Compound  Symmetry  System  Functional  Remark  Result
Cd2Cu2S3Se  Cm  -  SevenNet-l3i5 (machine-learned potential)  -  bulk modulus 57 GPa
SnGeSi2O8  Cmmm  -  MACE-MPA-0 (machine-learned potential)  -  shear modulus (Hill average) 142.4 GPa; Young's modulus (Hill average) 354.5 GPa
Pd3Ni3Zn2N2  P4mm  -  DFT (PBE)  -  density of states within about 0.2 eV of the Fermi level 0.608 states/eV per atom
InAlO3  R32  -  DFT (PBE)  doubtful: it includes the strain energy of another functional's geometry  formation energy -2.17 eV per atom
ScCuTe2  P3m1  +2% uniaxial strain along [11-20]  DFT (PBE)  -  mean transverse strain -0.636 %
HfW2N3  P-3m1  -  DFT (PBEsol)  -  volume 10.4 Å³ per atom
NaBiO2  P63/mmc  -  DFT (PBE)  -  formation energy -1.10 eV per atom
CdZn2SeTe2  Cm  -  DFT (PBEsol)  -  shear modulus (Hill average) 20.92 GPa; Young's modulus (Hill average) 55.14 GPa; Poisson's ratio (Hill average) 0.318; longitudinal speed of sound in a polycrystal 3.694 km/s; transverse speed of sound in a polycrystal 1.908 km/s